Calculations on a neutral Li interstitial in GeSb2Se2Te2 (R3m) (28-atom cell) with rev-vdW-DF2 yield a displacement d_max of the most displaced host atom of 0.299 angstrom.
Calculations on the (001) surface of B1 PbS (thickness t = 15.0 Å) with DFT-HSE06 yield an IP of 4.78 eV. As measured, PbS (Fm-3m) has an ionisation energy of 5 eV (photoemission threshold).
With MACE-MPA-0 (machine-learned potential), we obtain for ZnSiN₂ (R3m) a volume of 10.9 Å³/atom.
Calculations on a sheet of TlGaS₂ (P3m1) (number of layers: 1) with PBE+D3(BJ) yield a mean NN distance of 2.484 angstrom, a thickness between the outermost atoms of 5.021 angstrom and a lattice constant a of 3.763 angstrom.